Calculated properties

Ga_Si near the Si<sub>3</sub>N<sub>4</sub>/Al<sub>0.25</sub>Ga<sub>0.75</sub>N polar-face interfaces, 5.0 Å into the amorphous Si3N4 from interface 2, the N face, (000-1), of Al0.25Ga0.75N against Si3N4, at a site bonded to 4 N by HSE06 hybrid DFT (remark: one site in one model; shallow levels aren't counted) -> most stable defect charge state with the Fermi energy at the valence-band maximum of Al<sub>0.25</sub>Ga<sub>0.75</sub>N 0.00 e, favored charge state under n-type-limit conditions, E<sub>F</sub> = E<sub>C</sub> of Al<sub>0.25</sub>Ga<sub>0.75</sub>N -1 e
N dangling bond (backed by two Ga and one Al) with Se in place of the N near the interface of Al2O3 on Al0.25Ga0.75N(0001), 1.3 Å into the Al<sub>0.25</sub>Ga<sub>0.75</sub>N from its (000-1) nitrogen-face interface with Al<sub>2</sub>O<sub>3</sub> (interface 2) by HISS (remark: one site in one model; shallow levels aren't counted) -> most stable defect charge state with the Fermi energy at the valence-band maximum of Al<sub>0.25</sub>Ga<sub>0.75</sub>N 1 e, favored charge state under n-type-limit conditions, E<sub>F</sub> = E<sub>C</sub> of Al<sub>0.25</sub>Ga<sub>0.75</sub>N 0.00 e